Computed values

When Be-doped zinc-blende ZnO (8.33% of cations replaced) (no applied stress, one SQS realization with cell contents Zn$_{44}$Be$_4$O$_{48}$) is calculated with HSE06 on r²SCAN+rVV10 geometries (remark: not checked against measurements), the ΔE vs. wurtzite (B4) is 21.1 meV per formula unit.
When indium-doped AlN, rocksalt phase, doping level 25% of cation sites (no applied stress, one SQS realization with cell contents Al$_{36}$In$_{12}$N$_{48}$) is calculated with r²SCAN+rVV10 (remark: this method missed its lab check), the ΔE vs. wurtzite (B4) is 462.5 meV per formula unit.
We ran PBEsol on AlN, layered hexagonal, buckling suppressed by constraint, Lu dopant on 4.17% of cation sites (no applied stress, one SQS realization with cell contents Al$_{46}$Lu$_2$N$_{48}$) (remark: not checked against measurements) and found that its ΔE vs. wurtzite (B4) is 176.6 meV per formula unit.
When indium-doped AlN, rocksalt phase, doping level 16.7% of cation sites (no applied stress, one SQS realization with cell contents Al$_{40}$In$_8$N$_{48}$) is calculated with PBEsol (remark: the same calculation in r2SCAN+rVV10 missed its lab check), the ΔE vs. wurtzite (B4) is 388.9 meV per formula unit.
We ran r²SCAN+rVV10 on zinc blende GaN co-doped with 8.33% Zn and 4.17% Ta on the cation sites (no applied stress, one SQS realization with cell contents Ga$_{42}$Zn$_4$Ta$_2$N$_{48}$) (remark: not checked against measurements) and found that its ΔE vs. wurtzite (B4) is 47.8 meV per formula unit.
We ran LDA on Zn$_{0.67}$Mg$_{0.33}$O, layered hexagonal, buckling suppressed by constraint, Ge dopant on 2.08% and compensating V$_{cation}$ on 2.08% of cation sites (no applied stress, one SQS realization with cell contents Zn$_{30}$Mg$_{16}$GeO$_{48}$) (remark: not checked against measurements) and found that its ΔE vs. wurtzite (B4) is 28.1 meV per formula unit.
We ran r²SCAN on zinc blende Ga0.75Sc0.25N with Y on 8.33% of the cation sites (stress-free, one quasi-random Ga32Sc12Y4N48 cell) (remark: not checked against measurements) and found that its ΔE vs. wurtzite (B4) is 69.8 meV per formula unit.
When rock salt AlN with Sc on 16.7% of the cation sites (stress-free, one quasi-random Al40Sc8N48 cell) is calculated with PBEsol (remark: the same calculation in r2SCAN+rVV10 missed its lab check), the ΔE vs. wurtzite (B4) is 108.7 meV per formula unit.
When zinc blende AlN with Zn on 16.7% of the cation sites and Ti on 16.7% of the cation sites (stress-free, one quasi-random Al32Zn8Ti8N48 cell) is calculated with r²SCAN+rVV10 (remark: not checked against measurements), the ΔE vs. wurtzite (B4) is 21.4 meV per formula unit.
We ran r²SCAN+rVV10 on a rocksalt (RS) Al$_{0.67}$Sc$_{0.33}$N supercell with substitutional doping of 2.08 Ti per 100 cations and 2.08 C per 100 anions (no applied stress, one SQS realization with cell contents Al$_{31}$Sc$_{16}$TiCN$_{47}$) (remark: this method missed its lab check) and found that its ΔE vs. wurtzite (B4) is 93.3 meV per formula unit.
When rock salt GaN with Zn on 4.17% of the cation sites and Hf on 4.17% of the cation sites (stress-free, one quasi-random Ga44Zn2Hf2N48 cell) is calculated with HSE06 on r²SCAN+rVV10 geometries (remark: the same calculation in r2SCAN+rVV10 missed its lab check), the ΔE vs. wurtzite (B4) is 857.9 meV per formula unit.
We ran HSE06 on r²SCAN+rVV10 geometries on layered hexagonal (held flat) AlN with Sc on 16.7% of the cation sites (stress-free, one quasi-random Al40Sc8N48 cell) (remark: not checked against measurements) and found that its ΔE vs. wurtzite (B4) is 140.6 meV per formula unit.